At the DFT (PBEsol) level, orthorhombic Cr$_2$Ni$_3$P$_3$Pd in Amm2 shows a formation energy referenced to the P-62m phases of PdNiP and CrNiP of -7.285 meV per atom, a Poisson's ratio (Voigt–Reuss–Hill average) of 0.304, a polycrystalline P-wave velocity of 6.215 km s⁻¹, an aggregate shear-wave velocity V$_S$ of 3.295 km s⁻¹ and a θ$_D$ from elastic constants of 486.9 K.